Computed values

| Crystal | System | Method | Remark | Result |
|---|---|---|---|---|
| clean tungsten (110) surface | reaction C11H26NSi* → C8H17* + C3H9NSi* at a full inhibitor layer of (dimethylamino)dimethyl(octyl)silane (bound by SiMe2(nOct)(NMe2) → SiC11H26N* + CH3*; 1.3 per nm²), 1.48 nm² cell | RPBE//r2SCAN+rVV10 | r2SCAN+rVV10 missed its lab check on layers' densities and losses; the products may lie far above their lowest places | reaction energy to the adsorbed products -0.21 eV |
| clean copper (111) surface | reaction Si(NCO)4 → Si(NCO)3* + NCO* at a full inhibitor layer of butanethiol (bound by BuSH → C4H9S* + ½ H2; 6.1 per nm²), less one molecule per cell,, 1.48 nm² cell | r2SCAN+rVV10 | not checked against measurements | E(adsorbed products) − E(separated reactants) 0.86 eV |